Compound & Symmetry & Theory & Volume [Å³/atom] \\
\hline
RbYbZrF7 & Cmcm, No. 63 & r2SCAN & 17 \\